{"compound": "In2IBr", "space_group": "C2/m", "system": "2 + 2 superlattice", "method": "PET-OMat-S+D3(BJ) (machine-learned potential)", "bulk modulus [GPa]": 18}
{"compound": "Co2NiCu", "space_group": "P2/m, monoclinic", "method": "EAM (force field)", "volume [Å³/atom]": 11.2}
{"compound": "TiTaMo2", "space_group": "C2/m, monoclinic", "method": "LDA+SOC", "density of states within about 0.4 eV of the Fermi level [states/eV per atom]": 1.044}
{"compound": "orthorhombic platinum silicide", "space_group": "Pnma, orthorhombic", "method": "GGA-PBEsol", "density of states within about 0.4 eV of the Fermi level [states/eV per atom]": 0.235}
{"compound": "CdMg3Se2S2", "space_group": "Cm, monoclinic", "system": "SL with (m, n) = (1, 1)", "method": "WC", "calculated band gap [eV]": 2.17}
{"compound": "YBiO2Cl2", "space_group": "P21/m", "system": "2 + 2 superlattice", "method": "GGA-PBE", "remark": "doubtful: it includes the strain energy of another functional's geometry", "formation energy [eV/atom]": -2.14}
{"compound": "Hf2S2TeSe", "space_group": "P2/m, monoclinic", "system": "SL with (m, n) = (2, 2)", "method": "r2SCAN+D3(BJ)", "mean distance from Se to its 3 nearest neighbours [Å]": 2.667, "mean distance from Te to its 3 nearest neighbours [Å]": 2.856}
{"compound": "GeBi2SeTe3", "system": "2D sheet, bilayer, one layer rotated by 180°, Se over deeper-lying Te", "method": "GGA-PBEsol", "remark": "doubtful", "work function [eV]": 3.87}
{"compound": "tantalum(IV) sulfide (TaS2)", "system": "2D sheet, 2L, θ = 180°, S atop Ta", "method": "optB86b-vdW", "work function [eV]": 6.10}
{"compound": "Al2Ga2PAs2Sb", "space_group": "Amm2, orthorhombic", "system": "SL with (m, n) = (1, 1)", "method": "r²SCAN", "formation energy [eV/atom]": -0.44}
{"compound": "Mg2TeSe", "space_group": "P4/nmm", "system": "2 + 2 superlattice", "method": "GGA-PBEsol", "hole mass (harmonic mean over directions) [m_e]": 0.500}
{"compound": "FeNiB2", "space_group": "Pmc21, orthorhombic", "method": "GGA-PBE", "remark": "doubtful: it includes the strain energy of another functional's geometry", "formation energy [eV/atom]": -0.31}
{"compound": "NbCrAlC", "space_group": "P63mc, hexagonal", "method": "GGA-PBE", "remark": "doubtful: it includes the strain energy of another functional's geometry", "formation energy [eV/atom]": -0.29}
{"compound": "Ga6As4BiSb", "space_group": "Pmn21, orthorhombic", "system": "SL with (m, n) = (2, 2)", "method": "MACE-MPA-0 (machine-learned potential)", "formation energy [eV/atom]": -0.23}
{"compound": "Mn3Cu3Sn2", "space_group": "P-6m2", "system": "1 + 1 superlattice", "method": "MACE-MPA-0 (machine-learned potential)", "bulk modulus [GPa]": 73}
{"compound": "Ga2AlAs2Sb", "space_group": "Imm2", "method": "GGA-PBE", "remark": "doubtful: the gap is so narrow that the bands may be inverted", "mean electron effective mass [m_e]": 0.02}